HSE gives Mo5Ta in P2/m, #10 (+2% uniaxial strain along [100]) a calculated energy gap of 0.0 eV.

LDA gives V3Hg in Pm-3n a magnetic moment of 0.2 μB/atom.

r²SCAN+D3(BJ) predicts that PtS4Sn in P-3m1, #164 (+3% uniaxial strain along [1-100]) has a strain energy of 8.378 meV per atom and an applied uniaxial stress (σ > 0 for tension) of 4.342 GPa.

GGA-PBEsol gives Al4GaInP6 in P3m1, #156 (-3% biaxial strain in the (0001) plane) a strain energy of 22.17 meV per atom and a mean in-plane normal stress in the tension-positive convention of -5.794 GPa.

GGA-PBEsol predicts that Rb2CaCd2Te4 in C2/m has a lowest q = 0 optical phonon frequency ν_opt (minus sign if imaginary) of 39.73 cm-1, an ε∞ (isotropic average) of 6.208 and a direction-averaged n(0) of 2.492.

TASK predicts that potassium yttrium tetrafluoride (KYF4) in P4/mmm, #123 has an effective mass of electrons of 3.76 m_0.

r²SCAN+D4 gives MgZnSSe in P-4m2 (+2% biaxial strain in the (001) plane) a static dielectric constant of 8.

PET-OMat-S (machine-learned potential) predicts that AlGaIn4P2Sb4 in P1, #1 has a modulus of rigidity (Hill average) of 25.39 GPa, an E_Hill of 64.52 GPa, an ω_max(Γ) of the simulation cell of 391.0 cm-1, an alloy formation enthalpy from the Cm parent compounds In2AlPSb2 and In2GaPSb2 of 0.097 meV per atom, a Poisson's ratio from the Hill-averaged bulk and shear moduli of 0.271 and a hardness (Vickers, empirical estimate) of 3.834 GPa.